Simulation summary

When Eu₃RuO₇ in Cmcm, no. 63 is calculated with HSE, the theoretical minimum direct band gap is 2.38 eV.
When Bi2NiTcO6 in P21/c is calculated with HSE, the theoretical minimum direct band gap is 2.87 eV.
When MgMnSe₂ in Pna2₁, no. 33 is calculated with HSE, the theoretical minimum direct band gap is 3.53 eV.
We ran HSE on Pb₄Fe₃O₈Cl in P4/mmm, no. 123 and found that its theoretical minimum direct band gap is 3.06 eV and its theoretical band gap including spin-orbit coupling is 2.58 eV.
When La₂MnTiS₆ in P2₁/c, no. 14 is calculated with HSE, the theoretical minimum direct band gap is 1.81 eV.
When Mg₃Ge₆P₈ in P4₃32, no. 212 is calculated with r²SCAN, the theoretical minimum direct band gap is 1.92 eV.
We ran HSE on C₃H₃CuN₂ in P2₁/c, no. 14 and found that its theoretical minimum direct band gap is 4.10 eV and its theoretical band gap including spin-orbit coupling is 3.89 eV.
We ran HSE on Ca2CuIrO6 in P21/c and found that its theoretical minimum direct band gap is 1.44 eV.
When NaMgGaF6 in P-31c is calculated with HSE, the theoretical minimum direct band gap is 8.91 eV and the theoretical band gap including spin-orbit coupling is 8.83 eV.
We ran HSE on Na3Tl(TeO3)2 in P-3 and found that its theoretical minimum direct band gap is 3.81 eV, its theoretical band gap including spin-orbit coupling is 3.59 eV and its theoretical min. direct gap (incl. SOC) is 3.73 eV.
We ran HSE on C₁₆H₁₉CrS₂ in P1̄, no. 2 and found that its theoretical minimum direct band gap is 3.21 eV.
We ran r²SCAN on Aurivillius-phase PbBi₂Nb₂O₉ in Cmc2₁, no. 36 and found that its theoretical minimum direct band gap is 3.01 eV and its theoretical band gap including spin-orbit coupling is 2.63 eV. In experiments on it, the optical gap is 2.88 eV.
We ran HSE on Cs₂NaMnF₆ in I4/mmm, no. 139 and found that its theoretical minimum direct band gap is 3.62 eV.
We ran r2SCAN+rVV10 on Ag₂MoO₂F₄ in C2/m, no. 12 and found that its theoretical minimum direct band gap is 1.17 eV.
When titanite (CaTiSiO₅) in C2/c, no. 15 is calculated with GW (G0W0 from r2SCAN), the theoretical minimum direct band gap is 5.43 eV, the quasi-particle pole strength at the valence band top is 0.75 and the Z(CBM) is 0.74.
When C₂H₆ClNO₄S₂ in P2₁/c, no. 14 is calculated with r2SCAN+rVV10, the theoretical minimum direct band gap is 4.11 eV.